Calculated properties

When gaseous MoF4(OH) (name: tetrafluoro(hydroxo)molybdenum) is calculated with binary-encounter-Bethe (BEB) theory on G0W0 levels//ωB97X-D3(BJ) (remark: not checked against measurements), the total electron ionization (EI) cross-section maximum is 10.8 Å² and the peak position of the electron-impact ionization cross section is 110 eV. When gaseous ZnCpEt (name: (cyclopentadienyl)(ethyl)zinc) is calculated with binary-encounter-Bethe (BEB) theory on Hartree-Fock orbitals with an ωB97M-V threshold (remark: this method missed its lab check), the total electron ionization (EI) cross-section maximum is 18.9 Å². We ran binary-encounter-Bethe (BEB) theory on G0W0 levels//ωB97X-D3(BJ) on gaseous Ru(chd)(CO)2 (name: dicarbonyl(1,3-cyclohexadiene)ruthenium) (remark: not checked against measurements) and found that its total electron ionization (EI) cross-section maximum is 28.3 Å² and its peak position of the electron-impact ionization cross section is 76 eV. We ran binary-encounter-Bethe (BEB) theory on G0W0 levels//ωB97X-D3(BJ) on gaseous PH(SiH3) (name: hydrido(silyl)phosphorus) (remark: this method missed its lab check) and found that its total electron ionization (EI) cross-section maximum is 9.13 Å². We ran binary-encounter-Bethe (BEB) theory on Hartree-Fock orbitals with an ωB97M-V threshold on gaseous SiMe3(OPh) (name: trimethyl(phenoxy)silane) (remark: this method missed its lab check) and found that its total electron ionization (EI) cross-section maximum is 24.9 Å². We ran binary-encounter-Bethe (BEB) theory on G0W0 levels//ωB97X-D3(BJ) on gaseous MoCl5(SMe) (name: pentachloro(methanethiolato)molybdenum) (remark: not checked against measurements; spin-contaminated) and found that its total electron ionization (EI) cross-section maximum is 29.7 Å² and its peak position of the electron-impact ionization cross section is 68 eV. We ran binary-encounter-Bethe (BEB) theory on G0W0 levels//ωB97X-D3(BJ) on gaseous CCl2I2 (name: dichlorodiiodomethane) (remark: this method missed its lab check) and found that its total electron ionization (EI) cross-section maximum is 19.4 Å². When gaseous BMe2(NEt2) (name: (diethylamino)dimethylborane) is calculated with binary-encounter-Bethe (BEB) theory on Hartree-Fock orbitals with an ωB97M-V threshold (remark: this method missed its lab check), the total electron ionization (EI) cross-section maximum is 20.4 Å². We ran binary-encounter-Bethe (BEB) theory on G0W0 levels//ωB97X-D3(BJ) on gaseous ZrF(OH) (name: fluoro(hydroxo)zirconium) (remark: not checked against measurements; a ground state's spin is unsure) and found that its total electron ionization (EI) cross-section maximum is 8.82 Å² and its peak position of the electron-impact ionization cross section is 78 eV. When gaseous Mg(iPr-amd) (name: (N,N'-diisopropylacetamidinato)magnesium) is calculated with binary-encounter-Bethe (BEB) theory on G0W0 levels//ωB97X-D3(BJ) (remark: this method missed its lab check), the total electron ionization (EI) cross-section maximum is 30.7 Å². When gaseous Ta(NtBu)H (name: (tert-butylimido)hydridotantalum) is calculated with binary-encounter-Bethe (BEB) theory on G0W0 levels//ωB97X-D3(BJ) (remark: not checked against measurements; a ground state's spin is unsure; spin-contaminated; lacks the spin-orbit correction), the total electron ionization (EI) cross-section maximum is 21.1 Å² and the peak position of the electron-impact ionization cross section is 66 eV. When gaseous Co(CO)2(NO)(py) (name: dicarbonyl(nitrosyl)(pyridine)cobalt) is calculated with binary-encounter-Bethe (BEB) theory on Hartree-Fock orbitals with an ωB97M-V threshold (remark: not checked against measurements; its ionization threshold is unsure; spin-contaminated), the total electron ionization (EI) cross-section maximum is 21.3 Å² and the peak position of the electron-impact ionization cross section is 94 eV. When gaseous NiCp (name: (cyclopentadienyl)nickel) is calculated with binary-encounter-Bethe (BEB) theory on G0W0 levels//ωB97X-D3(BJ) (remark: not checked against measurements), the total electron ionization (EI) cross-section maximum is 16.6 Å² and the peak position of the electron-impact ionization cross section is 84 eV. When gaseous ZrMeCl2 (name: dichloro(methyl)zirconium) is calculated with binary-encounter-Bethe (BEB) theory on G0W0 levels//ωB97X-D3(BJ) (remark: not checked against measurements), the total electron ionization (EI) cross-section maximum is 15.2 Å² and the peak position of the electron-impact ionization cross section is 68 eV. When gaseous Mo(CO)5(NMe3) (name: pentacarbonyl(trimethylamine)molybdenum) is calculated with binary-encounter-Bethe (BEB) theory on Hartree-Fock orbitals with an ωB97M-V threshold (remark: not checked against measurements), the total electron ionization (EI) cross-section maximum is 28.3 Å² and the peak position of the electron-impact ionization cross section is 86 eV. We ran binary-encounter-Bethe (BEB) theory on Hartree-Fock orbitals with an ωB97M-V threshold on gaseous GaMe3(thf) (name: trimethyl(tetrahydrofuran)gallium) (remark: this method missed its lab check) and found that its total electron ionization (EI) cross-section maximum is 23.4 Å². We ran binary-encounter-Bethe (BEB) theory on Hartree-Fock orbitals with an ωB97M-V threshold on gaseous SiClI2 (name: chlorodiiodosilyl radical) (remark: this method missed its lab check) and found that its total electron ionization (EI) cross-section maximum is 16.1 Å². We ran binary-encounter-Bethe (BEB) theory on Hartree-Fock orbitals with an ωB97M-V threshold on gaseous GaMe(SiMe3) (name: methyl(trimethylsilyl)gallium) (remark: this method missed its lab check) and found that its total electron ionization (EI) cross-section maximum is 18.8 Å². When gaseous SiMe3(SMe) (name: (methanethiolato)trimethylsilane) is calculated with binary-encounter-Bethe (BEB) theory on G0W0 levels//ωB97X-D3(BJ) (remark: this method missed its lab check), the total electron ionization (EI) cross-section maximum is 20.5 Å². We ran binary-encounter-Bethe (BEB) theory on Hartree-Fock orbitals with an ωB97M-V threshold on gaseous SiHBr3 (name: tribromosilane) (remark: this method missed its lab check) and found that its total electron ionization (EI) cross-section maximum is 14.4 Å². We ran binary-encounter-Bethe (BEB) theory on G0W0 levels//ωB97X-D3(BJ) on gaseous AlCl3(py) (name: trichloro(pyridine)aluminium) (remark: this method missed its lab check) and found that its total electron ionization (EI) cross-section maximum is 25.5 Å². When gaseous GeHMeCl2 (name: dichloro(methyl)germane) is calculated with binary-encounter-Bethe (BEB) theory on Hartree-Fock orbitals with an ωB97M-V threshold (remark: this method missed its lab check), the total electron ionization (EI) cross-section maximum is 12.3 Å². When gaseous ReI (name: rhenium monoiodide) is calculated with binary-encounter-Bethe (BEB) theory on G0W0 levels//ωB97X-D3(BJ) (remark: not checked against measurements; a ground state's spin is unsure), the total electron ionization (EI) cross-section maximum is 12.2 Å² and the peak position of the electron-impact ionization cross section is 54 eV. When gaseous LuOCl (name: chlorooxolutetium) is calculated with binary-encounter-Bethe (BEB) theory on G0W0 levels//ωB97X-D3(BJ) (remark: not checked against measurements), the total electron ionization (EI) cross-section maximum is 10.5 Å² and the peak position of the electron-impact ionization cross section is 80 eV.